First-principles data

Compound  Space group  System  Theory  WF [eV]
SnCuPdSc  F-43m, #216  (110)-oriented surface, 4.5 Å thin film  MVS  3.93
V2FeGa  Ama2  (110) surface, 9.3 Å film  HSE06 hybrid DFT  4.34